formula & space group & case & theory & remark & result \\
\hline
gas-phase dissociation GeCp(OH) → GeCp + OH & - & - & ωB97M-V//ωB97X-D3(BJ) & not checked against measurements & 0 K bond dissociation energy 4.34 eV \\
single adsorbed titanium atom on a pseudomorphic titanium double layer supported on Ta(110) & - & - & RPBE & the same calculation in r2SCAN+rVV10 missed its lab check on metal adatoms; the added element's arrangement is assumed & adsorption energy relative to the free atom (negative = bound) -3.875 eV \\
the gas-phase dissociative electron attachment e⁻ + TiCl(NMe2)2 → Ti(NMe2)2⁻ + Cl & - & - & B2GP-PLYP-D3(BJ)//ωB97X-D3(BJ) & not checked against measurements; spin-contaminated & thermochemical reaction threshold ΔE(0 K) 5.00 eV \\
amorphous 1:2:1 indium-gallium-zinc oxide & - & O atom (bonded to 1 In and 2 Ga; 3.25 Å from the defect) at an O vacancy holding two H (charge +2; as one H on metal and a hydroxyl; the missing O was bonded to 1 In, 2 Ga and 1 Zn; nearest metals Ga at 1.7 Å, Ga at 2.2 Å, In at 2.4 Å, Zn at 2.5 Å and Zn at 3.6 Å) & r2SCAN & such values missed their lab check; a learned potential made the glass & ¹⁷O quadrupole coupling C_Q (eQV_zz/h) 5.34 MHz; quadrupolar asymmetry parameter η$_Q$ 0.64 \\
gas-phase reaction SiH3OCH(CH2N(CH3)2)(CH3) → SiHOCH(CH2N(CH3)2)(CH3) + H2 & - & - & optB88-vdW//PBE0-D3(BJ) & the same calculation in ωB97M-V missed its lab check on main-group barriers & single-step activation enthalpy at 298 K 231.2 kJ/mol \\
gas-phase dissociative ionization e⁻ + FeCpCl(CO) → FeCl(CO) + Cp⁺ + 2 e⁻ & - & - & PBE0-D3(BJ)//ωB97X-D3(BJ) & not checked against measurements; a ground state's spin is unsure & thermochemical reaction threshold ΔE(0 K) 10.61 eV \\
titanium nitride (TiN) & Fm-3m, cubic & compression ∥ [110], all other σ$_{ij}$ = 0 & RPBE & - & compressive true stress σ$_{true}$ at 12% compressive strain 66.8 GPa; compressive true stress σ$_{true}$ at 14% compressive strain 80.9 GPa; compressive true stress σ$_{true}$ at 16% compressive strain 94.3 GPa; compressive true stress σ$_{true}$ at 18% compressive strain 105.4 GPa \\
amorphous Ta$_2$O$_5$ with 4.7 OH/nm² & - & tricarbonyl(trimethylenemethane)ruthenium adsorbed on a full inhibitor layer of aniline (bound by aniline + OH* → C6H6N* + H2O; 3.9 per nm²), supercell area of 1.27 nm² & transition-state theory on optB88-vdW//r²SCAN+rVV10 & not checked against measurements; one patch of a glass that a learned potential made; the slab has a lower form; with estimated vibrations & log10 of the rate constant for non-dissociative desorption in s⁻¹ at 150 °C 10.1; log10 of the rate constant for non-dissociative desorption in s⁻¹ at 250 °C 11.5; log10 of the rate constant for non-dissociative desorption in s⁻¹ at 350 °C 12.5 \\
4H-silicon carbide & - & point defect Cr$_{Si}$, 4H polytype, charge +1, spin 1/2, on the hexagonal site of Si, about C1 symmetry, nucleus: Cr with 4 C at 1.89 to 1.90 Å, part of the defect and with the most spin & r²SCAN on HSE06 geometries & - & local spin population from Voronoi analysis 1.174 electrons \\
F-covered α-cristobalite SiO$_2$(101), 4.9 F per nm² & - & ligand transfer F* + SiCl2(CH3)2 → Cl* + SiFCl(CH3)2, which hands Cl to a top Si atom (originally bonded to 3 O and 1 F), cell area 1.63 nm² & transition-state theory on rev-vdW-DF2//r²SCAN+rVV10 & r2SCAN+rVV10 missed its lab check on barriers & lg(r/s⁻¹) per free surface site at 150 °C, starting from the gas at a pressure of 1 Torr -18.1; lg(r/s⁻¹) per free surface site at 250 °C, starting from the gas at a pressure of 1 Torr -14.5; lg(r/s⁻¹) per free surface site at 350 °C, starting from the gas at a pressure of 1 Torr -12.1; log10 of the rate constant (s⁻¹) from the adsorbed state at 150 °C -10.0; log10 of the rate constant (s⁻¹) from the adsorbed state at 250 °C -5.9; log10 of the rate constant (s⁻¹) from the adsorbed state at 350 °C -3.0 \\
gas-phase dissociation Hf(MeCp)2Me(OMe)⁺ → Hf(MeCp)2(OMe) + CH3⁺ & - & - & ωB97M-V//ωB97X-D3(BJ) & not checked against measurements & energy change on dissociation at 0 K 5.08 eV \\
InAs:Sn (F-43m, [Sn] = 1.1×10²¹ cm⁻³, 6.25% of the In sublattice) & - & non-SOC calculation, ordered array of charge-neutral dopants, undoped r2SCAN+rVV10 cell parameters & HSE06 on r²SCAN geometries & not checked against measurements & Fermi level relative to the conduction band minimum in the rigid-band model of the undoped host with the same number of electrons 1.501 eV; rigid-band density of states at the Fermi level of the undoped host at the same electron concentration 5e+21 per eV per cm³ \\
wurtzite gallium nitride & - & (v$_{N}$ + v$_{Ga}$) complex, charge -1, spin 1/2, about C1 symmetry, nucleus: Ga with 4 N at 1.85 to 1.98 Å, 3.87 Å from the atom with the most spin & PBEsol on HSE06 geometries & - & e²qQ/h for ⁶⁹Ga -25.7 MHz; local spin population from Voronoi analysis 0.000 electrons \\
process e⁻ + Mo(NH$_3$) → Mo⁻ + NH$_3$ (DEA, gas phase) & - & - & CCSD(T)//ωB97X-D3(BJ) & not checked against measurements; a ground state's spin is unsure & thermochemical reaction threshold ΔE(0 K) -0.48 eV \\
bare Pt(111) & - & ordered monolayer of the thiol C12H26S (R-SH → RS* + ½ H2, R = dodecyl), 3.75 molecules per nm², 1 per cell & rev-vdW-DF2 & not checked against measurements & average reaction energy per adsorbate (uncoated surface and gas as reference, negative = favourable) -2.57 eV; SAM formation energy per area vs the unfunctionalized surface and gas-phase precursor (favorable when negative) -9.6 eV/nm²; substrate work function before coating 5.97 eV \\
H-covered InP(001)-2×2 & - & neutral Si atom on P's site, one H on each dimer, 1.39 nm² cell & RPBE//r²SCAN+rVV10 & r2SCAN+rVV10 missed its lab check & segregation energy from the ninth atomic layer to the top atomic layer (a covered site) (negative if favourable) -0.96 eV; segregation energy from the ninth atomic layer to the top atomic layer (a threefold site next to one anion) (negative if favourable) -0.39 eV; segregation energy from the ninth atomic layer to the third atomic layer (negative if favourable) -0.60 eV; segregation energy from the ninth atomic layer to the fifth atomic layer (negative if favourable) -0.10 eV; segregation energy from the ninth atomic layer to the seventh atomic layer (negative if favourable) -0.09 eV \\
gas-phase proton-transfer reaction GeCl$_4$ + HI → GeCl$_3$I + HCl & - & - & transition-state theory with Eckart tunneling on PW6B95-D3(BJ)//ωB97X-D3(BJ) & the same calculation in ωB97M-V missed its lab check on rates & log10 of the bimolecular rate constant in cm³/(molecule·s) at 100 °C (high-pressure limit) -31.3; log10 of the bimolecular rate constant in cm³/(molecule·s) at 200 °C (high-pressure limit) -27.4; log10 of the bimolecular rate constant in cm³/(molecule·s) at 300 °C (high-pressure limit) -24.8; log10 of the bimolecular rate constant in cm³/(molecule·s) at 400 °C (high-pressure limit) -22.9 \\
(0001) boundary between twin-related grains of WC in the WC crystal structure & - & - & RPBE & not checked against measurements & grain boundary formation energy 0.704 J/m^2 \\
amorphous-phase InGaZnO$_4$ & - & O atom (bonded to 2 In, 1 Ga and 1 Zn; 3.26 Å from the defect) (the lower in shift of 2 such) at an O vacancy holding two H (charge +2; as one H on metal and a hydroxyl; the missing O was bonded to 1 Ga and 3 Zn; nearest metals Zn at 1.8 Å, Zn at 1.9 Å, Zn at 2.7 Å, Ga at 3.1 Å and In at 3.4 Å) & r2SCAN & not checked against measurements; a learned potential made the glass; without the cell's charged background, about 0.2 eV higher per unit of positive charge; with the core hole its sign may differ & initial-state O 1s core-level binding energy shift relative to the O average in the defect-free film 0.08 eV; O 1s binding energy shift without final-state effects, relative to the same atom in the absence of the defect -0.03 eV \\
the gas-phase dissociative ionization e⁻ + BBr2(SH) → BBr(SH) + Br⁺ + 2 e⁻ & - & - & CCSD(T)//ωB97X-D3(BJ) & not checked against measurements & thermochemical reaction threshold ΔE(0 K) 15.86 eV \\
gaseous bis(acetylacetonato)tin (Sn(acac)2) & - & C atom (bonded to O and 2 C; one of 4 alike), isolated molecule & RPBE ΔSCF on r²SCAN+rVV10 geometries & - & C 1s CEBE (vs. vacuum, calibrated to one measured line) 292.02 eV; E$_B$(C 1s) − E$_B$(C 1s of C bonded to 4 H in gas-phase CH$_4$) 1.18 eV \\
gaseous GaMe2(NMe3) & - & name: dimethyl(trimethylamine)gallium & ωB97M-V//ωB97X-D3(BJ) & - & cation relaxation energy (E$_{relaxed}$ − E$_{neutral}$ geometry) -1.15 eV \\
transfer of one hydrogen atom from adsorbed CH$_2$NCH$_2$ to the Mo/N-terminated β-Mo$_2$N(001) surface to leave adsorbed CH$_2$NCH & - & - & optB88-vdW//rev-vdW-DF2 & not checked against measurements; the program warned about an electronic state & reaction energy relative to isolated adsorbed species, without coadsorbate interactions -0.10 eV \\
NiGa & Pm-3m, cubic & glide on (112) with slip vector 1/2[11-1] & RPBE on r²SCAN geometries & not checked against measurements; the energy rises all the way to the end & unstable stacking fault energy γ$_{usf}$ with relaxation only normal to the slip plane 567 mJ/m² \\